First-principles data

rev-vdW-DF2 run on hydroxylated monoclinic HfO2(-111), with 2.3 terminal OH and 2.3 bridging OH per nm², band of the N-H stretch of NH bonded to C and Hf (one mode per cell) at the reacting site after the step OH* + aniline → NHPh* + H2O, 1.3 nm² cell (remark: not checked against measurements; the product may have lower forms) finished: per-cell infrared absorption intensity for light polarized normal to the surface = 3.3 km/mol
GGA-PBEsol run on α-cristobalite SiO2(101) with 4.9 single silanols per nm², band of the antisymmetric deformation of CH3 bonded to N (mixed with the antisymmetric deformation of CH3 bonded to C; 4 modes per cell) at the reacting site after the step O-H* + Mo(NtBu)2(NMe2)2 → O-Mo(NtBu)2(NMe2)* + HNMe2, 1.6 nm² cell (remark: not checked against measurements; the product may have lower forms) finished: per-cell infrared absorption intensity for light polarized normal to the surface = 7.5 km/mol
GGA-PBEsol run on β-Si3N4(0001) with 6.0 NH2 and 6.0 NH per nm², band of the antisymmetric deformation of CH3 bonded to N (8 modes per cell) at the reacting site after the step N-H* + HfCp(NMe2)3 → N-Hf(C5H5)(NMe2)2* + HNMe2, 1.5 nm² cell (remark: not checked against measurements; the product may have lower forms) finished: per-cell infrared absorption intensity for light polarized normal to the surface = 35 km/mol
GGA-PBEsol run on otherwise H-covered Si(110), band of the Ge-Si stretch of SiH3 bonded to Ge (2 modes per cell) at the reacting site after the step Si2H6(g) → SiH3* + SiH3* (at two bonded surface atoms (bare Ge and bare Ge)), 1.3 nm² cell (remark: not checked against measurements; the product may have lower forms) finished: per-cell infrared absorption intensity for light polarized normal to the surface = 0.0 km/mol